With HSE06 ΔSCF on r2SCAN+rVV10 geometries, we obtain for a surface Zr atom (bonded to 7 O, and to O of the adsorbate; 1.2 Å below the adsorbate-free surface's top heavy atom) beside intact adsorbed RuCpEt(CO)2 on hydroxylated (1̄11) surface of monoclinic ZrO₂ with 4.5 bridging OH groups per nm² (at a coverage of 0.75/nm²) (remark: its lab check passed, but had no case like this; less sure for a transition metal in a compound) a binding energy offset of the zirconium 3d5/2 photoemission peak from the substrate's own peak of 0.55 eV. Calculations on a Zr atom (bonded to 4 Cl, and to 2 N of the surface) of intact adsorbed ZrCl4 on β-Si3N4(10-10) with 4.5 NH2 and 4.5 NH per nm² (coverage 0.76 per nm²) with PBEsol ΔSCF on r2SCAN+rVV10 geometries (remark: not checked against measurements; less sure for a transition metal in a compound) yield a Zr 3d5/2 CLS relative to Zr coordinated to 4 Cl in an isolated ZrCl₄ molecule of -3.14 eV.